DFT results

KPbIF4 (I4mm, no. 107) by r2SCAN → calculated Eg 1.90 eV
B7O4 (P-3m1, no. 164) by r2SCAN+rVV10 → calculated Eg 1.22 eV
BiMgO2Br (P4mm) by HSE06 → calculated Eg 3.35 eV
NdThRu3Si3 (neodymium thorium ruthenium silicide) (P4/nmm, no. 129) by r2SCAN (remark: 4f levels left out) → calculated Eg 0.00 eV